Q: What does DFT (r2SCAN) give for YSc2Zn (Immm)?
A: The unscreened plasma energy of the conduction electrons is 2.81 eV, the minimum unscreened ħω_p over polarizations is 2.38 eV, the lowest volume plasmon energy Ep is 12.85 eV, the fraction of incident sunlight absorbed by an opaque specimen is 45 %, the luminous transmittance T_lum for a 10 nm thin film is 29 % and the width of the hyperbolic region is 0.00 eV.

Task: estimate the DFT (r2SCAN) result for Pd8Cu2In (C2/m).
Answer: unscreened plasma energy of the conduction electrons 4.28 eV, minimum unscreened ħω_p over polarizations 3.81 eV, plasmonic quality factor −ε1/ε2 at 633 nm 0.53, fraction of incident sunlight absorbed by an opaque specimen 33 %, luminous transmittance T_lum for a 10 nm thin film 25 % and width of the hyperbolic region 0.00 eV

Q: What does DFT (r2SCAN) give for RhIrAl2 (Fm-3m)?
A: The unscreened plasma energy of the conduction electrons is 4.73 eV, the fraction of incident sunlight absorbed by an opaque specimen is 47 %, the luminous transmittance T_lum for a 10 nm thin film is 32 % and the average interband contribution to Im(ε) in the 800–2500 nm range is 24.

Task: estimate the DFT (r2SCAN) result for Sr3Cu2Ga7 (R-3m).
Answer: unscreened plasma energy of the conduction electrons 5.19 eV, minimum unscreened ħω_p over polarizations 4.47 eV, lowest volume plasmon energy Ep 12.76 eV, plasmonic quality factor −ε1/ε2 at 633 nm 0.61, fraction of incident sunlight absorbed by an opaque specimen 31 % and luminous transmittance T_lum for a 10 nm thin film 24 %

Q: What does DFT (r2SCAN) give for BaRhAs2 (Cmcm)?
A: The unscreened plasma energy of the conduction electrons is 3.61 eV, the minimum unscreened ħω_p over polarizations is 2.76 eV, the lowest volume plasmon energy Ep is 12.53 eV, the fraction of incident sunlight absorbed by an opaque specimen is 48 %, the luminous transmittance T_lum for a 10 nm thin film is 32 % and the width of the hyperbolic region is 0.00 eV.

Task: estimate the DFT (r2SCAN) result for CrCo2ZnC (P4/mmm).
Answer: unscreened plasma energy of the conduction electrons 3.57 eV, minimum unscreened ħω_p over polarizations 2.44 eV, lowest volume plasmon energy Ep 17.16 eV, fraction of incident sunlight absorbed by an opaque specimen 47 %, luminous transmittance T_lum for a 10 nm thin film 24 % and width of the hyperbolic region 0.10 eV

Task: estimate the DFT (r2SCAN) result for Sr2Ni5Si4 (C2/m).
Answer: unscreened plasma energy of the conduction electrons 3.28 eV, minimum unscreened ħω_p over polarizations 1.87 eV, lowest volume plasmon energy Ep 14.93 eV, plasmonic quality factor −ε1/ε2 at 633 nm 0.18, fraction of incident sunlight absorbed by an opaque specimen 45 % and luminous transmittance T_lum for a 10 nm thin film 37 %

Q: What does DFT (r2SCAN) give for La4Rh2In5 (P2/m)?
A: The unscreened plasma energy of the conduction electrons is 3.35 eV, the minimum unscreened ħω_p over polarizations is 2.90 eV, the lowest volume plasmon energy Ep is 11.87 eV, the plasmonic quality factor −ε1/ε2 at 633 nm is 0.36, the fraction of incident sunlight absorbed by an opaque specimen is 39 % and the luminous transmittance T_lum for a 10 nm thin film is 29 %.